Within r²SCAN, zircon-type lutetium(III) phosphate is found to have a position of the hole polaron level relative to the valence band edge of 1.60 eV and a self-trapping energy of the hole polaron of 0.509 eV.
Within r²SCAN, KCdZn2(BO3)2F (space group P-31c) is found to have a position of the hole polaron level relative to the valence band edge of 1.65 eV and a self-trapping energy of the hole polaron of 0.584 eV.
Within r2SCAN+rVV10, aragonite-type strontium carbonate is found to have a position of the hole polaron level relative to the valence band edge of 1.80 eV and a self-trapping energy of the hole polaron of 0.74 eV.
Within r²SCAN, K2Zn3S4 (space group Ibam) is found to have a position of the hole polaron level relative to the valence band edge of 0.86 eV and a self-trapping energy of the hole polaron of 0.132 eV.
Within r²SCAN, calcium wolframate (space group I4_1/a) is found to have a position of the hole polaron level relative to the valence band edge of 1.65 eV and a self-trapping energy of the hole polaron of 0.457 eV.
Within r²SCAN, Ca4Ta2O9 (space group P-3c1) is found to have a position of the hole polaron level relative to the valence band edge of 2.22 eV, a self-trapping energy of the hole polaron of 0.90 eV and a depth of the small hole polaron state localised on oxygen of 2.22 eV.
titanium orthosilicate (space group F-43m) was studied in r²SCAN, where its position of the hole polaron level relative to the valence band edge equals 1.15 eV and its self-trapping energy of the hole polaron equals 0.411 eV.
Li3ScBr6 (space group C2) was studied in r2SCAN+rVV10, where its position of the hole polaron level relative to the valence band edge equals 2.09 eV, its self-trapping energy of the hole polaron equals 0.65 eV and its activation energy for hole hopping equals 0.187 eV.
LiMgAsO4 (space group Pnma) was studied in r²SCAN, where its position of the hole polaron level relative to the valence band edge equals 2.07 eV and its self-trapping energy of the hole polaron equals 0.763 eV.
BiZrO4 (space group P-1) was studied in r²SCAN, where its position of the hole polaron level relative to the valence band edge equals 1.06 eV and its self-trapping energy of the hole polaron equals 0.44 eV.
Within r2SCAN+rVV10, dinitrogen tetraoxide (space group Im-3) is found to have a position of the hole polaron level relative to the valence band edge of 2.15 eV and a self-trapping energy of the hole polaron of 0.841 eV.
Within r2SCAN+rVV10, CNSF5 (space group Pnma) is found to have a position of the hole polaron level relative to the valence band edge of 3.73 eV, a self-trapping energy of the hole polaron of 1.25 eV and an activation energy for hole hopping of 0.326 eV.
La3RhO6 (space group R-3) was studied in r²SCAN, where its position of the hole polaron level relative to the valence band edge equals 1.29 eV and its self-trapping energy of the hole polaron equals 0.61 eV.
Within r2SCAN+rVV10, barium aluminum borate difluoride (space group P-62c) is found to have a position of the hole polaron level relative to the valence band edge of 2.81 eV and a self-trapping energy of the hole polaron of 1.13 eV.
BaSiTeO6 (space group P312) was studied in r²SCAN, where its position of the hole polaron level relative to the valence band edge equals 2.80 eV and its self-trapping energy of the hole polaron equals 1.027 eV.
phosphorus(III) oxide (space group P2_1/m) was studied in r2SCAN+rVV10, where its position of the hole polaron level relative to the valence band edge equals 2.31 eV and its self-trapping energy of the hole polaron equals 0.964 eV.